| Formula | Space group | Case | Functional | Result |
|---|---|---|---|---|
| MnAgZnIn | P4mm | -1.5% uniaxial strain along [110] | AM05 | magnetic moment 0.73 μ_B/atom |
| HfRuCu4 | F-43m | - | PET-OMat-S (machine-learned potential) | minimum optical phonon frequency ω_min at the Γ point (imaginary modes negative) 112.1 cm-1 |
| Ta₂InC | R3m | - | r²SCAN+rVV10 | atomic volume 15.3 A^3/atom |
| WRh2 | Immm | - | r²SCAN+SOC | atomic volume 14.3 A^3/atom |